With HSE06, we obtain for CdZn3O4 (space group P-4m2, No. 115) (-1.5% biaxial strain in the (001) plane) an atomic volume of 12.9 Å3/atom.

With HSE06, we obtain for AuCu4Ni2 (space group P-1, No. 2) a formation energy from the elements of 0.07 eV/atom.

With r²SCAN, we obtain for PdFe5B2 (space group Immm, No. 71) (spins ferromagnetic) an atomic volume of 10.8 Å3/atom.

Calculations on TaW4Cr4 (space group I4/mmm, No. 139) with HSEsol yield a theoretical energy band gap of 0.00 eV.

With HSE06, we obtain for Pb3ZnHg2Te6 (space group Cmmm, No. 65) a theoretical energy band gap of 0.00 eV.

Calculations on Rh3ReAs4 (space group Pm, No. 6) (-1% biaxial strain in the (001) plane) with HSE06 yield a theoretical energy band gap of 0.00 eV.

Calculations on a sheet of Ge2S3Te (+1.6% biaxial strain in its plane) with r²SCAN yield a WF of 5.49 eV.

Calculations on Zn4SiGeO8 (space group C2/m) with rigid-ion Morse (force field) yield a K0 of 185 GPa.

Calculations on Zr3VO (space group Cmcm, No. 63) (spins ferromagnetic) with r²SCAN yield a density of states N(E) averaged over approximately EF ± 0.2 eV of 0.625 states/eV per atom, a spin polarisation of the electronic states near the Fermi level of -15.47 % and a max. atomic spin moment ms of 1.969 μB.

With r²SCAN, we obtain for Mn4GaSn3 (space group R3, No. 146) a magnetization M of 1.69 μB per atom.

Calculations on Zr2Ta2NbNi (space group C2/m, No. 12) with PET-OMat-S (machine-learned potential) yield a polycrystalline shear modulus in the Voigt-Reuss-Hill approximation of 34.02 GPa, a VRH Young's modulus of 94.54 GPa, a Poisson's ratio (Hill) of 0.390, an isotropic aggregate VP of 4.293 km/s, a S-wave velocity of the polycrystalline material of 1.826 km/s and a Debye temperature (elastic) of 230.8 K.

With BLYP, we obtain for Co7AgCuSn3 (space group Imm2) (remark: doubtful: it includes the strain energy of another functional's geometry) a formation energy from the elements of 0.35 eV/atom.

Calculations on Sr3Hg2Sn2 (space group Immm) (on the lattice of Sr3Zn2Sn2) with r²SCAN yield a theoretical energy band gap of 0.00 eV.

Calculations on Mg6Ni2Ag (space group P-3m1) with r²SCAN yield a density of states N(E) averaged over approximately EF ± 0.2 eV of 0.448 states/eV per atom.

With HSE12s, we obtain for Rh7Li (space group Fm-3m, No. 225) (remark: without LO-TO splitting) a maximum zone-center phonon frequency (no LO-TO splitting) of 406 cm-1.

Calculations on Ca2Ag7AuP4 (space group Pm, No. 6) (+1.2% biaxial strain in the (001) plane) with r²SCAN yield an atomic volume of 18.9 Å3/atom.

With r²SCAN, we obtain for La2Pd6In (space group P-3m1) (remark: doubtful) a density of states N(E) averaged over approximately EF ± 0.2 eV of 0.336 states/eV per atom.

With r²SCAN, we obtain for NbCo8 (space group I4/mmm, No. 139) (on the lattice of MnCo8) a density of states N(E) averaged over approximately EF ± 0.2 eV of 0.952 states/eV per atom, a spin polarisation of the electronic states near the Fermi level of -65.64 % and a max. atomic spin moment ms of 1.625 μB.

Calculations on HfNbCoSi2 (space group C2/m, No. 12) with HSE06 yield a formation energy from the elements of -0.72 eV/atom.

Calculations on CsRbCa2Sb2 (space group P4mm) with r2SCAN+D3(BJ) (remark: doubtful) yield a CBM effective mass of 0.65 m₀.

With rVV10, we obtain for InBi4Se7 (space group P-3m1) (+1% biaxial strain in the (0001) plane) an atomic volume of 29.7 Å3/atom.

Calculations on MnCo2Al3 (space group P4/mmm, No. 123) with PBEsol+DMFT yield a largest long-lived d-shell local moment in the paramagnetic state of 1.993 μB and a maximum instantaneous local moment of a d shell of 2.586 μB.

With TASK, we obtain for CsClF6 (space group R-3m) an absorption edge at α = 10 μm⁻¹ of 3.990 eV, a R at 589 nm of 6.890 %, a n(589 nm) of 1.712, an imaginary part of the refractive index at 589 nm of 0.000, a n(193 nm) of 1.068 and an imaginary part of the refractive index at 193 nm of 0.357.

Calculations on Ta9Ir (space group C2/m, No. 12) with PET-OMat-S (machine-learned potential) yield a K0 of 203 GPa.